{"compound": "In-Ga-Zn oxide (amorphous, 10:1:1 metal atomic ratio)", "system": "O atom (bonded to 3 In; to 4 In without the defect; 1.89 Å from the defect) at interstitial H (charge +1; as a hydroxyl; nearest metals In at 2.8 Å, In at 2.9 Å, In at 2.9 Å, In at 3.0 Å and In at 3.0 Å)", "method": "LAK on r2SCAN geometries", "remark": "such values missed their lab check; a learned potential made the glass; includes a lasting rearrangement of the glass", "quadrupole coupling C_Q of ¹⁷O [MHz]": 4.13}
{"compound": "Ru(C2H5)Cp(CO)2 adsorbed on Ru(10-15) precovered with 11.8 H per nm²", "system": "lateral cell area: 1.69 nm²", "method": "rev-vdW-DF2", "remark": "this method missed its lab check on clean surfaces; it binds differently on the clean surface", "change in adsorption energy from the clean surface (positive if weaker) [eV]": 1.44}